Calculated properties

We ran CCSD(T)//ωB97X-D3(BJ) on the gas-phase dissociative ionization e⁻ + InMePh → InPh + CH3⁺ + 2 e⁻ (remark: not checked against measurements) and found that its thermochemical onset at 0 K is 10.83 eV.